{"formula": "polar Pca2₁ Hf₀.₅Zr₀.₅O₂ containing Sc on 12.5% of cation sites together with compensating O-site vacancies on 3.12% of O sites", "case": "(001) film at 0% biaxial strain, one quasi-random Hf14Zr14Sc4O62 cell", "xc": "r2SCAN+rVV10", "Bader charge of Hf (average) [e]": 2.73}